First-principles data

Q: What does PBEsol ΔSCF on r²SCAN+rVV10 geometries give for an O atom (bonded to Ru) of intact adsorbed RuO4 on Ru(0001) (clean surface) (adsorption density 0.99 nm⁻²) (remark: its lab check passed, but had no case like this; partly dissociated, with a bond stretched by over 18%; at best metastable, as a reacted form is lower)?
A: The O 1s core-level binding energy relative to E$_{F}$ (calibrated against one experimental peak) is 529.47 eV.

Task: estimate the CCSD(T)//ωB97X-D3(BJ) result for Mo(NH$_{2}$)$_{4}$(g) dissociating to Mo(NH$_{2}$)$_{3}$(g) and NH$_{2}$(g) (remark: not checked against measurements).
Answer: BDE at 0 K 3.00 eV

Task: estimate the r²SCAN+rVV10 result for the ligand transfer F* + NbCl5 → Cl* + NbFCl4, which hands Cl to the added Al atom (originally bonded to 5 F) on α-AlF3(01-12) with one added AlF3 unit (1.92 nm² cell).
Answer: d(Cl–Al) of the new bond in the product 2.06 Å

Q: What does rev-vdW-DF2 give for CH$_{3}$CH$_{2}$CHC* → CH$_{3}$CHCHC* + H* on Ir(211) (remark: not checked against measurements)?
A: The reaction energy with each species adsorbed separately is -0.60 eV.

Q: What does transition-state theory with Eckart tunneling on ωB97M-V//ωB97X-D3(BJ) give for the ligand-exchange pathway from SiH$_{2}$Cl$_{2}$ + Zn(C$_{2}$H$_{5}$)$_{2}$ to SiH$_{2}$ClCH$_{2}$CH$_{3}$ + Zn(C$_{2}$H$_{5}$)Cl in the gas phase (remark: not checked against measurements)?
A: The log10 of the high-pressure-limit rate constant (cm³ molecule⁻¹ s⁻¹) at 100 °C is -26.7, the log10 of the high-pressure-limit rate constant (cm³ molecule⁻¹ s⁻¹) at 200 °C is -24.3, the log10 of the high-pressure-limit rate constant (cm³ molecule⁻¹ s⁻¹) at 300 °C is -22.7 and the log10 of the high-pressure-limit rate constant (cm³ molecule⁻¹ s⁻¹) at 400 °C is -21.5.

Q: What does r2SCAN meta-GGA give for a regular Si-O bond near the interface of SiO2 on Si0.75Ge0.25(001) strained to Si (0.8 Å into the amorphous SiO2 from interface 1, total charge 0, reaction: Si-O + H2 → Si-H + H-O) (remark: one path at one site in one model; not checked against measurements)?
A: The E$_{TS}$ − E$_{IS}$ is 3.07 eV, the energy of the transition state relative to the final state is 0.68 eV and the energy of the final state relative to the initial state is 2.38 eV.

Q: What does r²SCAN+rVV10 give for the NbN/Al$_{0.75}$Y$_{0.25}$N/NbN stack in short circuit ((0001)-oriented wurtzite film, Nb-terminated (111) electrodes) (8-cation-layer film, minority cations ordered in zigzag chains, rocksalt NbN electrodes strained to the film lattice, monodomain with sharp interfaces, at the contact where P points toward the electrode) (remark: not checked against measurements; the electrode is strained by up to 7.4%; an electrode reconstructed)?
A: The areal number density of film Al to electrode N contacts is 2.7 per nm², the minimum distance between Al in the film and N in the electrode is 1.86 Å, the mean separation of film Al and electrode N atoms in contact across the interface is 1.86 Å, the areal number density of film N to electrode Nb contacts is 2.7 per nm², the minimum distance between N in the film and Nb in the electrode is 2.43 Å and the mean separation of film N and electrode Nb atoms in contact across the interface is 2.43 Å.

Q: What does CCSD(T)//ωB97X-D3(BJ) give for the gas-phase dissociative ionization e⁻ + AgCp → Ag + Cp⁺ + 2 e⁻ (remark: not checked against measurements)?
A: The thermochemical onset at 0 K is 9.97 eV.

Q: What does DFT-LDA give for Ga-doped tetragonal (P42/nmc) ZrO$_{2}$ with Ga on 12.5% of cation sites and compensating vacancies on 3.12% of O sites (film constrained in plane to the (111) net of the polar phase, biaxially strained by +2%, own lowest-energy orientation, alloy modeled by one Zr$_{28}$Ga$_{4}$O$_{62}$ SQS) (remark: not checked against measurements; the tetragonal cell is distorted, and is tetragonal only on average)?
A: The ε$_{∞}$ (mean) is 5.32.

Q: What does r²SCAN on r²SCAN+rVV10 geometries give for a free-standing (001) slab of polar orthorhombic (Pca21) Hf$_{0.5}$Zr$_{0.5}$O$_{2}$ with 6 cation layers (polar axis c, Hf and Zr in alternate planes, 1×2 cell, with 2 × (OH⁻ added on the positive face and H⁺ added on the negative face), doped with 2 Gd for Hf and 1 O vacancy per 53 Å² cell, dopants in the middle layers) (remark: not checked against measurements; the doped film is only metastable; sensitive to the arrangement of H; its sign can depend on which middle layer the dopants took)?
A: The change in vacuum-level offset upon doping (positive-polarization face minus negative-polarization face) is 0.20 eV.

Q: What does r²SCAN+rVV10 give for a shorted capacitor of tetragonal (P4mm) BaTiO3 (001) between SrO-ended SrRuO3(001) electrodes (17 cation planes thick, ending in TiO2, cubic perovskite SrRuO3 strained to fit the film, abrupt single-domain model, with Hf in place of all the outermost cations at its top interface, polarized away from the top interface, at the interface that the polarization points away from) (remark: not checked against measurements)?
A: The areal number density of film Hf to electrode O contacts is 6.4 per nm², the minimum distance between Hf in the film and O in the electrode is 2.15 Å, the mean separation of film Hf and electrode O atoms in contact across the interface is 2.15 Å, the areal number density of film O to electrode Sr contacts is 25.4 per nm², the minimum distance between O in the film and Sr in the electrode is 2.75 Å and the mean separation of film O and electrode Sr atoms in contact across the interface is 2.75 Å.

Q: What does PBE0-D3(BJ)//ωB97X-D3(BJ) give for the gas-phase ion-pair formation e⁻ + SiI(NMe2) → Si(NMe2)⁺ + I⁻ + e⁻ (remark: not checked against measurements)?
A: The thermochemical onset at 0 K is 6.61 eV.

Q: What does r2SCAN meta-GGA give for the asymmetric 48.2° grain boundary (5 -7 1)/(-1 -1 1) (Σ15) in fluorite AuAl2?
A: The largest interstitial void radius (void center to nearest nucleus) is 2.60 Å.

Q: What does r²SCAN+rVV10 give for lutetium-doped wurtzite AlN (33.3% of cation sites) (Al$_{32}$Lu$_{16}$N$_{48}$ SQS (one configuration), (0001) film strained biaxially by -1%, homogeneous +P to -P or reverse switching through the layered hexagonal structure) (remark: this method missed its lab check; real films switch at far lower fields)?
A: The theoretical intrinsic coercivity from the steepest slope of the polarization-reversal path, forward is 32.1 MV/cm and the backward intrinsic coercive field (maximum-slope estimate from the switching path) is 32.1 MV/cm.

Q: What does binary-encounter-Bethe (BEB) theory on Hartree-Fock orbitals with an ωB97M-V threshold give for gaseous TaH4 (name: tantalum tetrahydride) (remark: not checked against measurements; Hartree-Fock's electronic state may differ from DFT's)?
A: The total ionization cross section at an incident electron energy of 50 eV is 6.94 Å², the total ionization cross section at an incident electron energy of 70 eV is 7.00 Å², the total ionization cross section at an incident electron energy of 100 eV is 6.57 Å², the total ionization cross section at an incident electron energy of 200 eV is 4.99 Å², the total ionization cross section at an incident electron energy of 500 eV is 2.85 Å² and the total ionization cross section at an incident electron energy of 1000 eV is 1.71 Å².

Task: estimate the harmonic transition-state theory on RPBE//rev-vdW-DF2 result for H transfer from adsorbed CHCCH to the Mo/Si-terminated tetragonal MoSi$_{2}$(110) surface to give CHCC* and H* (remark: a much lower path may exist).
Answer: log10 of the forward rate coefficient in s⁻¹ at 200 °C -2.2, log10 of the forward rate coefficient in s⁻¹ at 300 °C 0.7, log10 of the forward rate coefficient in s⁻¹ at 400 °C 2.8 and log10 of the reverse reaction rate per site in s⁻¹ at unit coverages and 300 °C 6.7